{"compound": "W3HfN2", "space_group": "P4mm, #99", "system": "C_N (next to 4 Hf and 2 W), substituted fraction x = 1/8", "method": "vdW-DF", "remark": "doubtful: it includes the strain energy of another functional's geometry", "substitution energy E_sub [eV]": 1.83}
{"compound": "alpha-SnO", "space_group": "P4/nmm", "system": "Mn substituting for Sn, 1 in 16", "method": "HSE06", "remark": "doubtful: it includes the strain energy of another functional's geometry", "substitution energy E_sub [eV]": -0.78}
{"compound": "Si8CGe7", "space_group": "Pmm2", "system": "Sb substituting for Si (site 4 of 6), 1 in 16", "method": "r2SCAN+rVV10", "substitution energy E_sub [eV]": 0.90}
{"compound": "chalcopyrite CdSnAs2", "space_group": "I-42d", "system": "Fe substituting for Cd, 1 in 8", "method": "HSE06", "substitution energy E_sub [eV]": 0.33}
{"compound": "Sn2Ge5", "space_group": "P-1", "system": "Sb substituting for Ge (site 2 of 5), 1 in 20", "method": "r2SCAN+D3(BJ)+SOC", "remark": "doubtful: it includes the strain energy of another functional's geometry", "substitution energy E_sub [eV]": 0.62}
{"compound": "RhMo3Nb4", "space_group": "Pmmm, #47", "system": "W_Nb (next to 4 Mo and 4 Rh), substituted fraction x = 1/16", "method": "rev-vdW-DF2", "remark": "doubtful: it includes the strain energy of another functional's geometry", "substitution energy E_sub [eV]": 0.67}
{"compound": "GeCu2O4", "space_group": "Fddd, #70", "system": "Pd_Cu, substituted fraction x = 1/8", "method": "HSE06", "remark": "doubtful: it includes the strain energy of another functional's geometry", "substitution energy E_sub [eV]": 0.78}
{"compound": "hexagonal LiO", "system": "Mg_Li (site 2 of 2), substituted fraction x = 1/16", "method": "GAM", "substitution energy E_sub [eV]": 0.31}